Simulation summary

We ran r²SCAN+rVV10 on the band of the antisymmetric Si-C stretch of CH3 bonded to Si (mixed with the rock of CH3 bonded to Si; 2 modes per cell) at the reacting site after the step Ge-H* + SiMe3(NMe2) → Ge-SiMe3* + HNMe2 on Ge(100)-(2×1)-H phase with all dimers doubly occupied as H–Ge–Ge–H (A_cell = 1.3 nm²) (remark: the product may have lower forms) and found that its harmonic freq. (intensity-weighted avg.) is 696 cm⁻¹ and its harmonic frequency with H replaced by D is 546 cm⁻¹.
We ran ωB97X-D3(BJ) on the gas-phase formation of Rh(CH3)Cl2 and In(CH3)2Cl from RhCl3 and In(CH3)3 via ligand exchange (remark: a ground state's spin is unsure) and found that its transition-state entropy at 298 K and 1 bar relative to the separated reactants, singlet path is -199.4 J/(mol K) and its ZPVE correction to ΔH‡ (singlet path, separated-reactant reference) is 9.3 kJ mol⁻¹.
We ran RPBE on rescaled PBEsol geometries on tungsten as a solute on the (0001) face of elemental ruthenium in P6_3/mmc (stepped (01-19), unreconstructed, step type: A (close-packed, square microfacet), step sequence: alternating A/B, avg. terrace width: 10.5 Å, W line density: 1 per 8.1 Å of step) (remark: the same calculation in r2SCAN+rVV10 missed its lab check) and found that its energetic preference for the best step site over the best terrace site (positive for accumulation at steps) is 0.26 eV, its change in step formation energy per unit length when W moves from a terrace site to a step site is -32 meV/Å, its log10 of the step-to-terrace site occupancy ratio (most stable site of each, dilute Boltzmann estimate at 25 °C) is 4.4, its log10 of the step-to-terrace site occupancy ratio (most stable site of each, dilute Boltzmann estimate at 200 °C) is 2.7 and its log10 of the step-to-terrace site occupancy ratio (most stable site of each, dilute Boltzmann estimate at 400 °C) is 1.9.
We ran DFT (r2SCAN) on Bi at the Σ13 (510)[001] symmetric tilt grain boundary in bcc Mo (one solute atom per 0.76 nm²) (remark: not checked against measurements) and found that its surface segregation energy from a substitutional site in bulk Mo, solute left at its as-cleaved site (negative if bound) is -4.55 eV.
When the band of the Si-Si stretch of SiH3 bonded to Si (mixed with the motion of the slab's own bonds; one mode per cell) at the reacting site after the step SiH3CH3(g) → SiH3* + CH3* (at the two atoms of one dimer (bare Si and bare Si)) on otherwise H-covered Si(001)-2×1 (2.4 nm² cell) is calculated with rev-vdW-DF2 (remark: the product may have lower forms), the ω_harm is 455 cm⁻¹.
When the protonolysis reaction In(CH3)3(g) + CH3SH(g) → In(CH3S)(CH3)2(g) + CH4(g) is calculated with CCSD(T)//ωB97X-D3(BJ) (remark: the same calculation in ωB97M-V missed its lab check on activation energies; its basis overbinds saddles with such heavy atoms, so the barrier is probably too low), the activation enthalpy at 298 K relative to the separated reactants on the singlet surface is 33.4 kJ mol⁻¹.
We ran DD-r²SCAN on the Ca–Cd complex (Ca_Ga–Cd_Ga) in gallium mononitride (total magnetization (μB): 1 for q = +1, 0 for q = 0) (remark: the spin is unsure; may be a broken-symmetry spin state) and found that its mass-weighted atomic displacement between the relaxed +1 and 0 charge states is 1.35 amu^½ Å and its peak atomic displacement for the +1/0 charge-state pair is 0.07 Å.
When a Ru-on-Al substitution in aluminium nitride (charge -2, spin 3/2, about C3v symmetry, nucleus: N with 4 Al at 1.88 to 1.90 Å, 3.35 Å from the atom with the most spin) is calculated with PBEsol on HSE06 geometries, the a_iso(¹⁴N) is 1.56 MHz, the ¹⁴N anisotropic hyperfine constant b (A∥ = a + 2b) is 0.27 MHz, the CQ(¹⁴N) is -0.09 MHz and the Voronoi spin population of the atom is 0.017 electrons.
We ran HSE06 ΔSCF on r²SCAN+rVV10 geometries on a surface Zn atom (bonded to 3 O, and to Cl of the adsorbate; level with the adsorbate-free surface's top heavy atom) beside reacted SiMe3Cl (split into C3H9Si (on O) and Cl (on Zn)) on bare wurtzite ZnO(10-10) (coverage 0.75 per nm²) (remark: its lab check passed, but had no case like this; its calibration, in a metal, may not carry over; other products may be lower) and found that its Zn 2p3/2 core ionization energy (relative to the vacuum level of the surface with no adsorbate, calibrated using one experimental peak) is 1026.46 eV.
We ran r²SCAN+rVV10//rev-vdW-DF2 on the elementary step HCHO* → CH2* + O* on CH2CHCH2-covered Ir(111) with 2.9 preadsorbed CH2CHCH2 per nm² (lateral cell area: 1.03 nm²) (remark: the same calculation in rev-vdW-DF2 missed its lab check on clean surfaces' barriers) and found that its activation energy from the adsorbed reactant is 1.09 eV, its transition-state energy relative to the separately adsorbed products is 1.41 eV and its change in apparent activation energy relative to the clean surface, both measured from the gas phase is 0.08 eV.
We ran r²SCAN + T-matrix and Boltzmann transport on a La-on-In substitution in indium monoarsenide (neutral defects at 1e20 cm⁻³) (remark: this method missed its lab check; the host's gap nearly or wholly closes in this functional) and found that its lattice thermal conductivity κL at 300 K in the mass-only approximation for defect scattering is 23.1 W m⁻¹ K⁻¹ and its lattice thermal conductivity κL at 300 K including only the force-constant perturbation of the defect is 10.2 W m⁻¹ K⁻¹.
We ran a mean-field microkinetic model on RPBE//rev-vdW-DF2 (worse than guessing on published processes) on thermal ALD of CoSi2 on Co/Si-terminated CoSi2(110) from CoCl2, then Si3H8 (doses: 10 Pa for 2 s then 100 Pa for 10 s, with 5 s purges) (remark: this model missed its lab check; growth may be false or begin too cold, as the functionals may put it too far downhill; growth from the precursor alone may be false; some by-products' volatility is assumed; self-limited growth; the amount may depend on the film's assumed reach) and found that its net GPC (Co, 400 °C) is 27 atoms/nm² and its net GPC (Si, 400 °C) is 55 atoms/nm².
We ran HSE06 on r²SCAN geometries on an excess Mo atom in BPSG with B:P:Si = 3:2:14 (q = +2, EF = Eg/2 above the VBM, average of the lowest-energy sites of all cells) (remark: not checked against measurements; the glass is a bond-switching model) and found that its dissolution energy with respect to a free Mo atom is -2.05 eV.
When an ordered monolayer of the thiol C6H5F9S (R-SH → RS* + ½ H2, R = 1H,1H,2H,2H-perfluorohexyl) on adsorbate-free NiAl(110) (areal density 3.46 nm⁻², 2-molecule supercell) is calculated with r²SCAN+rVV10 on rev-vdW-DF2 geometries (remark: this kind of calculation missed its lab check; such changes were mostly too negative), the ΔΦ is -0.04 eV.
We ran DFT-PBEsol on a rocksalt MgO/ZnO (110) superlattice (2 and 1 cation planes in turn, stress-free, space group Immm, pseudocubic axes a ≤ b) (remark: not checked against measurements) and found that its unit cell parameter a is 4.231 Å, its b-axis lattice constant is 4.231 Å, its unit cell parameter c is 4.227 Å, its unit-cell volume per formula unit (V/Z) is 18.92 Å3 and its largest deviation of α, β or γ from 90° is 0.1 degrees.
We ran ωB97X-D3(BJ) on the product complex of the gas-phase protolysis Ni(CH2CHCH2)Cp + (CH3)3CNH2 → Ni((CH3)3CNH)Cp + CH3CHCH2 (singlet) and found that its entropy difference ΔS vs. free reactants (298 K, 1 bar) is -182.2 J/(mol K) and its sum of Hirshfeld charges on the atoms of the first reactant is 0.17 e.
We ran DFT (r2SCAN) on a Ga atom (bonded to 4 O; 1.91 Å from the defect) at an O vacancy (charge +2; the missing O was bonded to 3 Ga; nearest metals Ga at 1.9 Å, Ga at 1.9 Å, Ga at 2.0 Å, Ga at 3.5 Å and Ga at 3.6 Å) in a-In-Ga-O (cation ratio In:Ga = 1:5) (remark: not checked against measurements; a learned potential made the glass; without the cell's charged background, about 0.2 eV higher per unit of positive charge; with the core hole its sign may differ) and found that its Ga 1s XPS binding energy shift (initial-state approximation) referenced to the mean of all Ga sites in the defect-free film is -0.25 eV and its ΔEB(Ga 1s, initial state) with respect to the same site in the defect-free cell is -0.18 eV.
When a gain peak (mostly the O-H stretch of hydrogen-bonded OH bonded to two Hf; the highest in wavenumber of 3 such) in the infrared difference spectrum (after less before, reacting groups only, field normal to the surface, 20 cm-1 line width) of the step O-H* + TiCl4 → O-TiCl3* + HCl on hydroxylated monoclinic HfO2(-111) with terminal and bridging OH densities of 2.3 and 2.3 nm⁻² respectively (A_cell = 1.3 nm²) is calculated with r²SCAN+rVV10 (remark: not checked against measurements; the product may have lower forms), the per-cell gain in infrared absorption intensity, given as that of one equally tall line is 37 km/mol.
We ran r²SCAN+rVV10 on Ti_Mo with an adjacent Te vacancy in freestanding single-layer 2H-MoTe2 (remark: a lower bound, as the guest's own compounds aren't counted; not checked against measurements) and found that its Mo-rich formation energy for charge state q = 0, with titanium supplied from its hcp metal is 1.16 eV and its Te-rich formation energy for charge state q = 0, with titanium supplied from its hcp metal is 0.83 eV.
We ran TASK on oxygen vacancy with incorporated fluorine near the interface between amorphous Al2O3 and the amorphous SiO2 beneath it (5.2 angstroms inside the Al2O3 (amorphous) from interface 1) (remark: one site in one model; a metastable level in HSE06; the same calculation in HSE06 missed its lab check) and found that its (0/-1) charge transition level above the VBM of amorphous Al2O3 is 4.21 eV.
We ran ωB97X-D3(BJ) on the protonolysis reaction WO2Cl2(g) + H2O2(g) → WO2(OOH)Cl(g) + HCl(g) and found that its W–O internuclear separation for the new bond in the first-listed product is 1.93 Å, its Mayer bond order of the first product's new tungsten–oxygen bond is 1.16, its Hirshfeld atomic charge of tungsten in product 1 is 0.80 e, its H-Cl distance (new bond, second product) is 1.28 Å and its BO_Mayer(H–Cl) of the new bond in product 2 is 0.99.
We ran PBE0-D3(BJ) on r²SCAN+rVV10 geometries on the reaction Si-Si + HCl → Si-Cl + H-Si of one molecule with one Si-Si bond in hydrogenated amorphous silicon, with 10% H (modelled as H12Si108) (at one 2.29 Å bond picked as typical, with the attacked Si bonded to 1 H and 3 Si, and the leaving Si to 4 Si at angles of 103°, 113° and 123° to the bond) (remark: the same calculation in r2SCAN+rVV10 missed its lab check on reaction energies; a learned potential made the glass; other bonds change too; some cells of the glass have a lower form; the attacked bond doesn't fully break) and found that its E(product) − E(empty glass) − E(free molecule) is 0.57 eV.
When Ti-doped m-ZrO2 (P21/c), 12.5 cat% Ti (epitaxially strained to the (111) plane of the polar phase at +2% biaxial strain, in its own lowest-energy orientation, single Zr28Ti4O64 SQS) is calculated with DFT (LDA) (remark: not checked against measurements; the polar phase is strongly distorted), the ΔE relative to the polar Pca2_1 film is -16.9 meV per formula unit.
We ran r²SCAN+rVV10 on a 5-atom Pd cluster on α-cristobalite SiO2(101) with 2.4 OSiMe3 and 2.4 OH per nm² (lowest heaped or upright form) (remark: an atom lies within the surface) and found that its shortest Pd-Pd bond length in the cluster is 2.55 Å, its minimum distance to surface H atoms is 2.02 Å, its net Bader charge of the cluster is 0.08 e, its sum of the Hirshfeld spin moments of the cluster atoms is 1.9 μ_B and its cluster/support interaction energy with the isolated cluster kept at its adsorbed geometry (positive for attraction) is 2.64 eV.